formula & symmetry & method & remark & GeS$_{2}$–SiS$_{2}$ mixing energy (P42/nmc endmembers as reference) [meV/atom] \\
\hline
SiGeS4 & I41/a & DFT (LDA) & doubtful: it includes the strain energy of another functional's geometry & -3.890 \\